| formula | system | theory | remark | E_vac − E_VBM [eV] |
|---|---|---|---|---|
| MoW3S2Se6 | nanosheet, both in-plane lattice constants changed by -1% | DFT-PBEsol | doubtful | 5.43 |
| Mo2S3Se | nanosheet, -0.75% uniaxial strain along the shortest lattice vector | DFT (r2SCAN) | doubtful | 5.76 |
| BiSbTe3 | sheet, +2.4% biaxial strain in its plane | PBE0@PBE | doubtful | 5.76 |
| vanadium niobium sulfide (VNbS4) | nanosheet | rSCAN | - | 6.23 |
| antimony tritelluride | nanosheet, both in-plane lattice constants changed by +1% | DFT (LDA) | - | 5.18 |
| In2TeSe | nanosheet | rev-vdW-DF2 | doubtful | 5.82 |
| lead tin chloride (PbSnCl4) | nanosheet, constrained to the PbSnBr4 lattice | SCAN | - | 7.15 |
| InGaS2 | sheet, +3% biaxial strain in its plane | HSE06@PBE | doubtful | 6.82 |